W2KRbO6 (Fm-3m, cubic) by PET-OMAD-S (machine-learned potential) (remark: doubtful: the cell and its end members may not have kept one structure) => energy of mixing from KWO3 and RbWO3 in the Pm-3m structure 1.667 meV/atom